Calculated properties

Task: estimate the r2SCAN+rVV10 result for a surface O atom (bonded to 2 Al, and to C of the adsorbate; 0.2 Å above the adsorbate-free surface's top heavy atom) beside intact adsorbed CF3COOH on bare (0001) surface of α-Al<sub>2</sub>O<sub>3</sub> (coverage 0.73 per nm²) (remark: at best metastable, as a reacted form is lower; a bond of the surface opens).
Answer: d<sub>min</sub>(O–Al) 1.87 Å, longest O–Al bond length 1.90 Å and O–C bond length to the adsorbate 1.53 Å